Computed values

When LuP3O9 [Cc] is calculated with r2SCAN meta-GGA, the C11 is 106 GPa, the C12 is 22.8 GPa, the C13 is 13.2 GPa, the C22 is 77.5 GPa, the C23 is 25.8 GPa and the C33 is 59.8 GPa.

We ran r²SCAN+rVV10 on Cd2SnAs4 [Pnma] (temp. 600 K) and found that its wavenumber below which vibrational modes carry 50% of the heat current is 24 cm-1 and its wavenumber below which vibrational modes carry 90% of the heat current is 67 cm-1.

We ran r²SCAN+U and HSE06 on Ba4MnRuO8 [Cmmm] and found that its optical permittivity ε_opt is 4.85, its ionic contribution to the dielectric constant is 14.9, its refractive index is 2.20, its birefringence is 0.029, its below-bandgap Fresnel reflectance is 0.141 and its electronic dipole polarizability is 29.0 Å³ per formula unit.

We ran r2SCAN meta-GGA on K2PdS2 [Immm] and found that its constant-volume specific heat capacity at 298 K is 0.470 J/g·K.

When La6Ge3S14 [P3] is calculated with HSE06+SOC, the Seebeck coefficient along a at zero doping and T = 900 K is -670 uV/K and the Seebeck coefficient Sc of the undoped material at 900 K is -603 uV/K.

We ran HSE06+SOC on electron transport in tetragonal BiOBr and found that its S (900 K, doping 1e+18 cm⁻³) is -573 uV/K, its S (900 K, doping 1e+19 cm⁻³) is -376 uV/K, its S (900 K, doping 1e+20 cm⁻³) is -191 uV/K and its S (900 K, doping 1e+21 cm⁻³) is -63 uV/K.

When Fe2GeS4 [Pnma] (temp. 300 K) is calculated with r2SCAN meta-GGA, the 50% thermal conductivity accumulation frequency at 100 nm grain size is 57 cm-1 and the 90% thermal conductivity accumulation frequency at 100 nm grain size is 133 cm-1.

When Ba2AuN [R-3m] is calculated with r²SCAN+SOC (remark: The undoped crystal's own electrons and holes change the coefficient by 10 μV/K or more up to 10¹⁸ per cm³ at 600 K and up to 10¹⁹ at 900 K, and the second set's often at heavier doping and lower temperature too. Those values, of which some even have their sign reversed, hang on the gap, and on giving electrons and holes the same relaxation time. r2SCAN usually makes a gap too narrow. HSE06 gives these bands a gap of 0.93 eV), the intrinsic Seebeck coefficient at 600 K is -225 uV/K and the intrinsic Seebeck coefficient at 900 K is -177 uV/K.

We ran r²SCAN+SOC on LuBiO4 [C2/c] (remark: The undoped crystal's own electrons and holes change the coefficient by 10 μV/K or more up to 10¹⁹ per cm³ at 900 K, and the second set's often at heavier doping and lower temperature too. Those values, of which some even have their sign reversed, hang on the gap, and on giving electrons and holes the same relaxation time. r2SCAN usually makes a gap too narrow. HSE06 gives these bands a gap of 2.07 eV) and found that its intrinsic Seebeck coefficient at 600 K is -735 uV/K and its intrinsic Seebeck coefficient at 900 K is -500 uV/K.

When Rb4In2S5 [P-1] is calculated with r²SCAN and r²SCAN+rVV10, the ε(0) is 10.7.

We ran r²SCAN and r²SCAN+rVV10 on C2H6SeSCl2 [P2_1] and found that its highest longitudinal-optic (LO) polar mode frequency is 3165 cm-1.

When In4SnS8 [R3m] is calculated with r²SCAN+SOC (remark: The undoped crystal's own electrons and holes change the coefficient by 10 μV/K or more up to 10¹⁸ per cm³ at 600 K and up to 10¹⁹ at 900 K, and the second set's often at heavier doping and lower temperature too. Those values, of which some even have their sign reversed, hang on the gap, and on giving electrons and holes the same relaxation time. r2SCAN usually makes a gap too narrow. HSE06 gives these bands a gap of 1.26 eV), the intrinsic conductivity normalised by the relaxation time τ at 600 K is 0.0089 ×10¹⁸ per Ω m s and the intrinsic conductivity normalised by the relaxation time τ at 900 K is 0.17 ×10¹⁸ per Ω m s.